Calculated properties

With r²SCAN + transition-state theory with r²SCAN vibrations, we obtain for RuAl [Pm-3m] (0.2 at.% excess Ru) (remark: this method missed its lab check on diffusion in compounds; uses lower magnetic states in which it wasn't relaxed; a lower path may exist) a Arrhenius activation energy at 300 °C of the net-transport (not tracer) diffusivity of whole formula units of 4.71 eV, a log10 of the net-transport (not tracer) diffusivity of whole formula units in cm²/s at 100 °C of -64.6, a log10 of the net-transport (not tracer) diffusivity of whole formula units in cm²/s at 300 °C of -42.7, a log10 of the net-transport (not tracer) diffusivity of whole formula units in cm²/s at 400 °C of -36.5, a prefactor of the net-transport (not tracer) diffusivity of whole formula units of 0.05 cm²/s and an activation volume of the net-transport (not tracer) diffusivity of whole formula units of 0.82 atomic volumes.
Calculations on an O atom (bonded to 2 In, 1 Ga and 1 Zn; 2.92 Å from the defect) at interstitial H (charge -1; as H on metal; nearest metals In at 1.7 Å, In at 2.1 Å, In at 3.1 Å, In at 3.5 Å and Ga at 4.0 Å) in a-InGaZnO (In:Ga:Zn = 3:1:1) with LAK on r²SCAN geometries (remark: such values missed their lab check; a learned potential made the glass; usually not the lowest form at this charge; includes a lasting rearrangement of the glass) yield a quadrupole coupling C_Q of ¹⁷O of -2.00 MHz.
With ωB97X-D3(BJ), we obtain for gaseous Mo(CO)4(NH3) (name: amminetetracarbonylmolybdenum) a largest C-Mo-N angle of 168 degrees.
Calculations on amorphous indium gallium zinc oxide with In:Ga:Zn = 4:2:3 with r²SCAN (remark: a learned potential made the glass) yield a share of Zn atoms with coordination number 3 of 2 %, a share of Zn atoms with coordination number 4 of 78 % and a share of Zn atoms with coordination number 5 of 20 %.